Task: estimate the rev-vdW-DF2 result for the band of the Al-C stretch of CH3 bonded to Al and Hf (mixed with the Al-O stretch of OH bonded to Al and Hf; one mode per cell) at the reacting site after the step O-H* + AlMe3 → O-AlMe2* + CH4 on hydroxylated (-111) surface of monoclinic HfO2 with 2.3 terminal OH/nm² and 2.3 bridging OH/nm² (in-plane cell area of 1.3 nm²) (remark: such values missed their lab check in r2SCAN+rVV10; the product may have lower forms).
Answer: harmonic frequency ω 515 1/cm

Task: estimate the ωB97M-V with measured sublimation enthalpies and rev-vdW-DF2's formation energy of the solid result for the reaction MoF6(g) + 2 SiCl4(g) + 7 H2(g) → MoSi2(s) + 8 HCl(g) + 6 HF(g) (remark: this method missed its lab check).
Answer: change in enthalpy on reaction, ΔH, at 298 K 4.09 eV

Task: estimate the LC-ωPBE-D3(BJ)/SMD//B3LYP-D4 result for the reaction SiH(SiH3)(OH)-SiH3 + NH2O⁻ (Si-Si cleavage, aqueous, Si cluster model) (explicit solvation by 3 further H2O, 1 mol dm⁻³ etchant, by an associative mechanism) (remark: this method missed its lab check).
Answer: product-complex free energy at 25 °C, referenced to the free reactants -95.1 kJ mol⁻¹

Q: What does DFT (PBEsol) give for palladium diffusion in bulk face-centered cubic rhodium (remark: the same calculation in r2SCAN missed its lab check)?
A: The sum of migration energy and any defect formation energy is 3.94 eV.

Q: What does r2SCAN ΔSCF on r2SCAN+rVV10 geometries give for a surface Zn atom (bonded to O and 2 F, and to N of the adsorbate; 0.1 Å below the adsorbate-free surface's top heavy atom) beside intact adsorbed SiMe3(NMe2) on wurtzite ZnO(10-10) face after fluorination to 11.9 F atoms per nm² (0.75 nm⁻² coverage) (remark: its lab check passed, but had no case like this; the surface is metastable, as it has a lower form; its calibration, in a metal, may not carry over; a bond of the surface opens)?
A: The Zn 2p3/2 core ionization energy (relative to the vacuum level of the surface with no adsorbate, calibrated using one experimental peak) is 1028.51 eV.

Q: What does rev-vdW-DF2 give for the reaction Ru(PhEt)(chd)* → Ru(cyclo[C(CH2CH2)CHCHCHCHCH])(chd)* + H* on Ru(10-15) precovered with 11.8 H per nm² (1.69 nm² cell, PhEt: ethylbenzene, chd: 1,3-cyclohexadiene) (remark: this method missed its lab check on clean surfaces' barriers; any barrier to entering the layer is left out)?
A: The energy of the activated complex relative to the reactant in the gas phase is -2.97 eV.

Task: estimate the harmonic transition-state theory on optB88-vdW//rev-vdW-DF2 result for the Nb(CH3)3Cl–Cl bond-breaking step Nb(CH3)3Cl2* → Nb(CH3)3Cl* + Cl* on Si-terminated NbSi2(10-12) with 3.3 N(CH3)2 nm⁻² preadsorbed (in-plane cell area 1.53 nm²) (remark: the same calculation in rev-vdW-DF2 missed its lab check on clean surfaces' barriers; the layer rearranges into a higher form than its reference, and a lower one may exist; the surface itself rearranges; the search may have missed a lower arrangement of the layer; may be too fast, as any rise to the separated fragments isn't counted).
Answer: decadic logarithm of the forward rate coefficient in s⁻¹ at 200 °C 13.0, decadic logarithm of the forward rate coefficient in s⁻¹ at 300 °C 13.1 and decadic logarithm of the forward rate coefficient in s⁻¹ at 400 °C 13.1

Task: estimate the HSE06 on r2SCAN geometries result for an O atom (bonded to 3 Ga; 3.22 Å from the defect) at an O vacancy (charge 0; the missing O was bonded to 2 Ga and 2 Zn; nearest metals Zn at 1.6 Å, Zn at 1.6 Å, Ga at 1.9 Å, Ga at 2.5 Å and Ga at 3.5 Å) in amorphous Ga-Zn-O with Ga:Zn = 2:1 (remark: such values missed their lab check; a learned potential made the glass).
Answer: C_Q (e²qQ/h) of ¹⁷O 5.09 MHz

Task: estimate the ωB97M-V/C-PCM//B3LYP-D4 result for the aqueous cleavage of the Y-O bond of Y(OH)F(H2O)-OY(OH)2(H2O) (a cluster model of Y2O3) by HF2⁻ (3 further explicit waters, etchant at 1 mol/L, a path on which the metal first binds the new group) (remark: this method missed its lab check; the change with temperature is unreliable; the metal has fewer neighbors than in many solids, so may react far more easily than its film; the metal may hold too few waters; ωB97M-V's barriers on metals are below measured ones; forms with a further bridge, which can be much lower, were left out).
Answer: log10 of the Eyring rate constant per bond (s⁻¹) at 80 °C and 1 M etchant 6.1

Task: estimate the PBEsol ΔSCF on r2SCAN+rVV10 geometries result for a surface Cl atom (bonded to In of the adsorbate; 1.5 Å above the adsorbate-free surface's top heavy atom) beside reacted InMe3 (split into CH3ClIn (with Cl from the slab, on Si) and C2H6 (with no bond to the surface)) on Si0.5Ge0.5(100)-(2×1) slab whose dimer atoms each carry one Cl (0.82 nm⁻² coverage) (remark: its lab check passed, but had no case like this; one random arrangement of the alloy; other products may be lower).
Answer: Cl 2p3/2 core ionization energy (relative to the vacuum level of the surface with no adsorbate, calibrated using one experimental peak) 203.28 eV

Q: What does r2SCAN+rVV10 give for a C atom (bonded to 3 H, and to Al of the surface) of intact adsorbed InMe3 on bare a-Al2O3 (0.90 nm⁻² coverage) (remark: one small patch, and a learned potential made the glass; partly dissociated, with a bond stretched by over 18%; at best metastable, as a reacted form is lower)?
A: The shortest C–H bond is 1.09 Å, the longest C–H bond length is 1.10 Å, the C–Al bond length to the surface is 2.02 Å and the height h above the top non-H atom of the adsorbate-free slab is 1.8 Å.

Q: What does ωB97X-D3(BJ) give for gaseous WCl4(OiPr)2⁺ (doublet, cation of: tetrachlorodiisopropoxotungsten) (remark: the ion is at best metastable)?
A: The Hirshfeld charge of the tungsten atom is 0.68 e, the minimum Hirshfeld charge on a single Cl atom is 0.01 e, the maximum Hirshfeld atomic charge q_max(Cl) is 0.04 e, the Hirshfeld charge on each isopropoxo ligand is 0.11 e, the Hirshfeld spin population ρ_spin(W) is 0.01 and the minimum Hirshfeld atomic spin population ρs(Cl) is 0.00.

Task: estimate the r2SCAN on r2SCAN+rVV10 geometries result for a surface Ga atom (bonded to 5 O, and to O of the adsorbate; 1.7 Å below the adsorbate-free surface's top heavy atom) beside reacted HCOOH (split into CHO2 (on Ga) and H (on O)) on hydroxylated β-Ga2O3(010) (5.8 terminal OH/nm², 5.8 bridging OH/nm²) (0.73 nm⁻² coverage) (remark: other products may be lower).
Answer: initial-state Bader charge of Ga (no core hole) 2.01 e and Bader charge of Ga with the core hole (hole charge included) 2.42 e

Q: What does ωB97M-V//r2SCAN+rVV10 give for the reaction Zn(OH)* + Cl* → Zn vacancy + ZnCl(OH)(g) at a top Zn atom (originally bonded to 4 Cl) on δ-ZnCl2 cut to expose its (100) plane (surface area of 1.82 nm² per cell) (remark: not checked against measurements)?
A: The etch product desorption energy is 3.10 eV.

Task: estimate the r2SCAN+rVV10 on r2SCAN geometries result for decohesion between adjacent (01-12) planes in silicon dioxide (P3_121) (low quartz, separated between planes spaced 0.23 Å, outermost atoms O on one surface and Si on the other) (remark: not checked against measurements; a lower magnetic state may have been missed; may depend on the slab's thickness; the slab may have begun to change phase, so it may depend on the thickness; the clean faces are a reconstruction, which may need heat to form; the indices depend on the axes' setting, which may be turned 180° about c from the usual one).
Answer: relaxed W_sep (1×1 cell, total for the two surfaces) 2.81 J m-2

Task: estimate the ωB97M-V//ωB97X-D3(BJ) result for the vapor-phase conversion of Si(OCH3)4 and NH2 into Si(OCH2)(OCH3)3 and NH3 by an abstraction mechanism.
Answer: enthalpy of reaction at 298 K -43.0 kJ mol⁻¹, free enthalpy of reaction ΔrG at 100 °C and 1 bar -48.3 kJ mol⁻¹, free enthalpy of reaction ΔrG at 200 °C and 1 bar -50.1 kJ mol⁻¹, free enthalpy of reaction ΔrG at 300 °C and 1 bar -52.1 kJ mol⁻¹ and free enthalpy of reaction ΔrG at 400 °C and 1 bar -54.1 kJ mol⁻¹